Formula	Symmetry	Case	Method	Remark	Surface energy σ [J/m^2]
Na2Zn3O4 (sodium zinc oxide)	C2/c	(20-1) face	r2SCAN	-	0.8
CsScSe2 (cesium scandium selenide)	R3m	(01-18) face	r2SCAN	-	0.3
PbLa7GaAl7O24	P1	(112) surface	r2SCAN	-	1.4
(0001)-oriented As2Hf5N4 surface	R-3m	-	r2SCAN	-	0.0
(10-10)-oriented AsB6P5 surface	P31m	-	r2SCAN	-	1.7
(112)-oriented AcAlCoLaO6 surface	P21/m	spin-unpolarized	r2SCAN	-	1.6
theta-TaN	P-6m2	(10-10) surface	r2SCAN	-	3.1
Cu3Ti2Nb2O12 (copper titanium niobium oxide)	Pn-3	(100) face	r²SCAN+U	may be polar	1.2
Sr6Si2O9Te	Fm-3m	(110) surface	r2SCAN	-	1.0
Mg3Si2	P4/mbm	(211) surface	r2SCAN	-	0.9
(001)-oriented Ag8Ga6HgMg16PbS32 surface	P-42m	-	r2SCAN	may be polar	0.7
BaNd2S4 (barium neodymium sulfide)	Pnma	(100) face	r²SCAN+rVV10	perhaps lowered by a distortion	0.7
MoTeSe	P-6m2	(10-13) surface	r²SCAN+rVV10	may be polar	0.9
Ti3AlSi5 (titanium aluminum silicide)	Cmcm	(001) face	r2SCAN	-	1.8
(103)-oriented AsP3Ta3V surface	Pmm2	-	PBEsol	-	2.5
Ca2BiNbO6	R3	(01-12) surface	r2SCAN	-	0.8
Au2HfAl	Fm-3m	(311) surface	PBEsol	-	1.5
HgSn7S8 (mercury tin sulfide)	Pmc21	(010) face	r²SCAN+rVV10	-	0.3
(010)-oriented intermetallic ZrPtGa2 surface	Cmcm	-	r2SCAN	-	1.2
(11-20)-oriented In2Mg24Se13Te13 surface	R3	-	r2SCAN	-	0.5
Zn4Ti3Ge3O16	R32	(10-11) surface	r2SCAN	-	1.1
CaMgTe2 (calcium magnesium telluride)	I-42d	(110) face	r²SCAN+rVV10	-	0.4
MgHg10TcSe4S8	P1	(100) surface	r²SCAN+rVV10	-	0.4
(01-14)-oriented intermetallic Ni3Ru2Al6 surface	P-3m1	spin-unpolarized	r2SCAN	-	2.1